Calculated properties

Formula & Case & Method & Remark & Isotropic component of the ¹⁷⁷Hf hyperfine tensor [MHz] & b(¹⁷⁷Hf) in A∥ = a + 2b [MHz] \\
\hline
monoclinic HfO$_2$ & C$_\text{i}$ center, charge +1, spin 1/2, about C1 symmetry, nucleus: Hf with 7 O at 2.04 to 2.32 Å, 3.35 Å from the atom with the most spin & r2SCAN on HSE06 geometries & the isotropic part lacks core polarization & 15.5 & 1.11 \\